Calculated properties

Task: estimate the r2SCAN meta-GGA result for KV2O5 (C2/m).
Answer: theoretical density 3.03 g cm⁻³ and cohesive energy 5.64 eV/atom

Q: What does r2SCAN meta-GGA give for TaIrSr$_2$O$_6$ (P2$_1$/c)?
A: The theoretical density is 8.48 g cm⁻³, the energy above the convex hull of competing phases is 11 meV atom⁻¹ and the cohesive energy is 6.25 eV/atom.

Q: What does r²SCAN+rVV10 give for Zn (P63/mmc)?
A: The theoretical density is 7.63 g cm⁻³, the energy above the convex hull of competing phases is 12 meV atom⁻¹, the cohesive energy is 1.67 eV/atom and the total density of states (TDOS) at E$_F$ is 0.18 per eV per atom.
In the lab, Zn (hcp, P63/mmc) shows a density of 7133 kg/m³ (298 K). In the lab, Zn (phase not stated) shows a cohesive energy of 31.4 kcal/mol (latent heat of vaporization).

Q: What does r2SCAN meta-GGA give for Mg4HfRu6As6 (Im-3m)?
A: The theoretical density is 7.94 g cm⁻³, the cohesive energy is 4.39 eV/atom and the total density of states (TDOS) at E$_F$ is 0.385 per eV per atom.